clean Ru(0001), reaction Ru(EtCp)2 → C14H17Ru* + H* (by C-H scission; Ru(EtCp)2 = bis(ethylcyclopentadienyl)ruthenium) at a full inhibitor layer of butylsilane (bound by SiH3(nBu) → SiC4H10* + H2; 6.3 per nm²), A = 1.57 nm² per cell; rev-vdW-DF2//r2SCAN+rVV10 (remark: not checked against measurements; a surface atom is drawn up, over an unknown barrier; from a constrained structure, not a true saddle; the reference layer relaxed to a lower form); saddle-point energy relative to the isolated reactants 6.20 eV; activation energy from the adsorbed state 6.83 eV; inhibitor-induced shift in transition-state energy (inhibited minus uninhibited surface, each at its best site) 8.04 eV
clean W(110), reaction Hf(MeCp)2Me2 → C14H19Hf* + H* (by C-H scission; Hf(MeCp)2Me2 = dimethylbis(methylcyclopentadienyl)hafnium) at a full inhibitor layer of acetylacetone (enol) (bound by Hacac → C5H7O2* + ½ H2; 2.7 per nm²), A = 1.48 nm² per cell; r2SCAN+rVV10 (remark: not checked against measurements); saddle-point energy relative to the isolated reactants 1.49 eV; activation energy from the adsorbed state 2.19 eV; inhibitor-induced shift in transition-state energy (inhibited minus uninhibited surface, each at its best site) 4.08 eV
clean Cu(100), reaction [C4H9S]* + Hf(NMe2)4 → NMe2* + [C4H9S]Hf(NMe2)3 (Hf(NMe2)4 = tetrakis(dimethylamido)hafnium) at a full inhibitor layer of butanethiol (bound by BuSH → C4H9S* + ½ H2; 5.9 per nm²), less one molecule per cell,, A = 1.01 nm² per cell; r2SCAN+rVV10 (remark: not checked against measurements; a surface atom is drawn up, over an unknown barrier; an inhibitor lifts off the surface, over an unknown barrier; from a constrained structure, not a true saddle; the reference layer relaxed to a lower form); saddle-point energy relative to the isolated reactants 2.51 eV; activation energy from the adsorbed state 3.18 eV
clean TiN (100) facet, reaction MoCl5 → MoCl4* + Cl* at a full inhibitor layer of isopropanol (bound by iPrOH → C3H7O* + ½ H2; 5.0 per nm²), A = 1.78 nm² per cell; rev-vdW-DF2//r2SCAN+rVV10 (remark: not checked against measurements; from a constrained structure, not a true saddle); saddle-point energy relative to the isolated reactants -1.18 eV; inhibitor-induced shift in transition-state energy (inhibited minus uninhibited surface, each at its best site) 3.65 eV
amorphous HfO2 with 6.7 OH per nm², reaction Hf(NMe2)4 → HfC8H24N4(H)* (in which the surface's O-H bond parts, with what it took from the surface in brackets; Hf(NMe2)4 = tetrakis(dimethylamido)hafnium) at a full inhibitor layer of octylphosphonic acid (bound by OctPO3H2 + OH* → PC8H17O3* + H* + H2O; 5.0 per nm²), 1.19 nm² cell; HSE06-D3(BJ)//r2SCAN+rVV10 (remark: not checked against measurements; from a constrained structure, not a true saddle; one patch of a glass that a learned potential made; the reference layer relaxed to a lower form); saddle-point energy relative to the isolated reactants 9.76 eV; activation energy from the adsorbed state 10.37 eV
amorphous SiO2 film surface with an areal OH density of 4.1/nm², reaction [C8H17O3P]H* + HfCl4 → [C8H17O3P]HfCl3* + HCl at a full inhibitor layer of octylphosphonic acid (bound by OctPO3H2 + OH* → PC8H18O3* + H2O; 4.1 per nm²), less one molecule per cell,, A = 1.45 nm² per cell; ωB97M-V//r2SCAN+rVV10 (remark: not checked against measurements; a higher saddle may lie on the way; from a constrained structure, not a true saddle; one patch of a glass that a learned potential made; the products lie above the transition state; the reference layer relaxed to a lower form; the slab has a lower form); saddle-point energy relative to the isolated reactants -0.49 eV
clean Mo(110), reaction MoF6 → MoF4* + F* + F* at a full inhibitor layer of butylphosphonic acid (bound by BuPO3H2 → PC4H10O3* + ½ H2; 5.9 per nm²), A = 1.54 nm² per cell; r2SCAN+rVV10 (remark: not checked against measurements; a higher saddle may lie on the way; an inhibitor lifts off the surface, over an unknown barrier; from a constrained structure, not a true saddle; includes a rearrangement of the surface; the inhibitors move aside, over an unknown barrier; the top may be a constrained point on the way into the layer); saddle-point energy relative to the isolated reactants 1.02 eV
bare tetragonal W2N(001) (β-Mo2N structure type), reaction HfCl4 → HfCl3* + Cl* at a full inhibitor layer of (dimethylamino)trimethylsilane (bound by SiMe3(NMe2) → SiC5H14N* + ½ H2; 2.0 per nm²), less one molecule per cell,, A = 1.46 nm² per cell; r2SCAN+rVV10 (remark: not checked against measurements; its electronic state is in doubt; the slab has a lower form); saddle-point energy relative to the isolated reactants -3.43 eV; activation energy from the adsorbed state 0.33 eV; inhibitor-induced shift in transition-state energy (inhibited minus uninhibited surface, each at its best site) 0.50 eV; reaction energy before product desorption, relative to the separated reactants -3.50 eV